Simulation summary

Formula; Symmetry; System; Functional; Remark; Result
wolframite-type scandium orthotantalate; #13; In atom occupying a Ta lattice site (In_Ta), substitution level 1/8; AM05; -; "total magnetization of the cell 1.996 μ_B; maximum local spin moment 0.532 μ_B"
TaHg3; Pm-3m; -; r²SCAN; -; density of states N(E) averaged over approximately EF ± 0.4 eV 0.401 states/eV per atom
indium gold antimonide (InAu2Sb); #187; (11-20) face, 8.6 Å thin film; MS-B86bl; -; work function 4.36 eV
β-CsBiS2; P21/c; (001) surface, 3.6 Å film; PBEsol+D3(BJ); -; electron affinity (EA) 1.99 eV
Ge2SnTe4(110) slab; #12; 3.9 Å thin film; r²SCAN; -; surface energy per unit area 0.23 J/m^2
Ti2GaN MAX phase; -; Sb atom occupying a Ti lattice site (Sb_Ti), substitution level 1/16; r²SCAN; -; "lattice constant a 3.010 Å; unit-cell edge length c 13.60 Å; average bond length at the dopant site (3 nearest neighbors) 2.600 Å; volumetric strain based on volume per atom 3.482 %"
intermetallic CoNi2Al2; -; film with its surfaces parallel to the (10-11) planes, about 9 Å thick, orientation given in the ordered crystal's axes, with silicon in place of the outermost aluminum; HSE; doubtful; work function 4.40 eV
InGa6As3Sb4; #44; neutral Sb vacancy (V_Sb) (site 4 of 4), 28-site supercell, all Δμ = 0 relative to the elemental phases; r²SCAN; -; formation energy 3.13 eV
Ti3HfCN3; #221; neutral antisite N on the C sublattice (N_C), periodic cell with 32 atoms; r²SCAN; -; density of states N(E) averaged over approximately EF ± 0.4 eV 0.383 states/eV per atom
titanium platinum silicide (TiPtSi); #62; neutral interstitial Li (Li_i), periodic cell with 24 atoms; MS-B86bl; doubtful: the moment doesn't fit the electron count, so bands are partly filled on this k-mesh; "total magnetization of the cell 0.697 μ_B; maximum local spin moment 0.261 μ_B"
intermetallic Sc4Pt2AgCu; #166; neutral Sc vacancy (V_Sc) (next to 3 Ag, 1 Cu, 4 Pt and 6 Sc), periodic cell with 32 atoms; HISS; -; density of states N(E) averaged over approximately EF ± 0.4 eV 0.510 states/eV per atom
Au7AgIn2Sb2; C2/m; -; GGA-PBEsol; -; density of states N(E) averaged over approximately EF ± 0.4 eV 0.388 states/eV per atom
scandium bismuth oxide (ScBiO3); #14; (001) face, 11.3 Å thin film; r²SCAN+rVV10; -; surface energy per unit area 0.69 J/m^2
In2STe2; Imm2; (100) surface, 8.7 Å film; HSE12; -; electron affinity (EA) 3.71 eV
copper gallium phosphide (Cu4GaP10); #160; neutral P vacancy (V_P) (site 2 of 4), 30-site supercell, all Δμ = 0 relative to the elemental phases; HSE; doubtful: it includes the strain energy of another functional's geometry; formation energy 0.99 eV
yttrium silver selenide (YAgSe2); #164; -; MACE-MPA-0+D3(BJ) (machine-learned potential); -; "VRH shear modulus G 23.51 GPa; Hill-averaged Young's modulus 63.17 GPa; c11 104.3 GPa; c12 51.46 GPa; c13 43.75 GPa; c33 118.8 GPa"
NiPt; C2/m; Co substituting for Ni (next to 4 Ni and 8 Pt), 1 in 16; r²SCAN+rVV10; -; "density of states N(E) averaged over approximately EF ± 0.4 eV 0.998 states/eV per atom; spin polarization P close to the Fermi level -54.23 %; total magnetization of the cell 20.04 μ_B; maximum local spin moment 2.182 μ_B"
titanium tungsten nitride (Ti2W2N3); #139; neutral Ti vacancy (V_Ti), periodic cell with 35 atoms; r²SCAN; -; "average outward displacement of the defect's nearest neighbors 0.032 Å; displacement d_max of the most displaced host atom 0.060 Å"
KSnBr3 (potassium tin tribromide); #63; (100) face, 8.6 Å thin film; r²SCAN; -; electron affinity (EA) 2.59 eV
calcium platinum palladium silicide (Ca2Pt3PdSi4); #21; -; GGA-PBEsol; -; density of states N(E) averaged over approximately EF ± 0.4 eV 0.449 states/eV per atom
Hf4Co7Ge6; Im-3m; As substituting for Co (6-fold site), 1 in 14; r²SCAN; doubtful; substitution energy 3.38 eV
GaAl2PSb2; Imm2; -; r²SCAN+D3(BJ)-ATM+SOC; -; conduction-band effective mass 0.20 m_e
intermetallic Zr3Fe2Cu(101) slab; #123; 8.9 Å thin film; r²SCAN+rVV10; -; surface energy per unit area 2.56 J/m^2
intermetallic Ta5Ni8(10-11) slab; #166; 8.1 Å thin film; HSE; -; calculated energy band gap 0.00 eV
beryllium zinc selenide (Be2ZnSe3); #9; Sb atom occupying a Se lattice site (Sb_Se) (site 1 of 3), substitution level 1/18; r²SCAN; -; substitution energy 3.32 eV
Au2SbTe(11-20) slab; #166; 8.1 Å thin film; r²SCAN+SOC; doubtful; density of states N(E) averaged over approximately EF ± 0.2 eV 0.481 states/eV per atom
Re2SSe3; #2; P atom occupying a Se lattice site (P_Se) (site 2 of 3), substitution level 1/18; rev-vdW-DF2; doubtful: it includes the strain energy of another functional's geometry; substitution energy 1.11 eV
intermetallic Hf4ZrCu; #123; Ta atom occupying a Zr lattice site (Ta_Zr), substitution level 1/4; AM05; doubtful: it includes the strain energy of another functional's geometry; substitution energy 0.57 eV
Ga2Al4N3P3; #8; Fe atom occupying a Ga lattice site (Fe_Ga) (4-fold site), substitution level 1/4; SevenNet-l3i5 (machine-learned potential); -; substitution energy 0.98 eV
intermetallic Mg5PdZn2; #69; -; GGA-PBEsol; -; density of states N(E) averaged over approximately EF ± 0.4 eV 0.317 states/eV per atom
scandium cobalt germanide (ScCoGe); -; film with its surfaces parallel to the (10-10) planes, about 11 Å thick, orientation given in the ordered crystal's axes, with hafnium in place of the outermost scandium; GGA-PBEsol; -; "mean nearest-neighbour (NN) spacing 2.511 Å; vertical height h between the lowest and highest atoms 9.752 Å; shortest interatomic distance between a substituted site and the remainder of the film 2.596 Å"
magnesium zinc oxide (Mg3ZnO4); #129; -; r²SCAN; -; "lattice constant a 2.987 Å; unit-cell edge length c 16.88 Å"